{"formula": "Au2Sn2Sb", "sg": "Cc", "xc": "r²SCAN+rVV10", "states at Fermi level with spin-orbit coupling [per eV per atom]": 0.38}
{"formula": "Ti2SnS", "sg": "R3m", "xc": "r²SCAN", "states at Fermi level with spin-orbit coupling [per eV per atom]": 0.58}
{"formula": "Ba3Au4In4", "sg": "Immm", "xc": "r²SCAN", "states at Fermi level with spin-orbit coupling [per eV per atom]": 0.40}
{"formula": "Au4Sn2Sb", "sg": "P21/m, No. 11", "xc": "r²SCAN", "states at Fermi level with spin-orbit coupling [per eV per atom]": 0.43}